{"formula": "PdSbSe4", "sg": "C2/m", "xc": "r²SCAN+rVV10", "imaginary part of the interband dielectric function at 0.5 eV": 17, "imaginary part of the interband dielectric function at 0.75 eV": 17, "imaginary part of the interband dielectric function at 1 eV": 12, "imaginary part of the interband dielectric function at 1.25 eV": 16, "imaginary part of the interband dielectric function at 1.5 eV": 12, "imaginary part of the interband dielectric function at 2 eV": 17}